Q: What does DFT-r2SCAN give for the (21-32) twin boundary in WC-type TaN?
A: The site-to-nucleus distance of the largest interstitial site is 2.07 angstrom.

Task: estimate the rev-vdW-DF2 result for AlH2(N(CH3)3) adsorbed on Al-terminated γ-TiAl(110) (remark: this method missed its lab check).
Answer: E_f (vs. Al(s), CH4(g), NH3(g), H2(g)) 1.02 eV